Calculated properties

At the MACE-MPA-0 (machine-learned potential) level, hafnium zirconate (#115) (biaxial ε_∥ = -1%, (001) plane) shows a volume of 11 Å³ per atom.

According to DFT-PBEsol, InAl2N3 (P63mc) (remark: without LO-TO splitting) has a top optical phonon of 831 cm⁻¹.

According to HSE06@PBE, monoclinic sodium azide has a computed band gap of 5.2 eV.

According to AM05+U, VSeO4 (#14) (ferromagnetic (010) planes stacked antiferromagnetically) has a net moment of 0.0 μB per atom.

According to PET-OMat-S (machine-learned potential), LiTl2Bi3Se6 (#12) has a volume of 29 Å³ per atom.

According to rev-vdW-DF2, WTiTe4 (#187) has an energy of formation of -0.3 eV per atom.

According to DFT-PBEsol, In4AlAsSb4 (#166) has an energy of formation of 0.0 eV per atom.

According to DFT (LDA), boron antimonide (#187) has a volume of 22 Å³ per atom.

At the DFT (LDA) level, YScGaN3 (#156) shows a hole mass (harmonic mean over directions) of 0.624 m_e.

At the HSE06@PBE level, GaY2N3 (#156) shows a computed band gap of 1.5 eV.

At the DFT (LDA) level, Sn2S3Se (Cm) (Cm order with 42% unlike pairs) shows a volume of 22 Å³ per atom.

According to GFN1-xTB (tight binding), Ga3Al3NAs5 (#6) (+1.2% uniaxial deformation along [001]) has a volume of 21 Å³ per atom.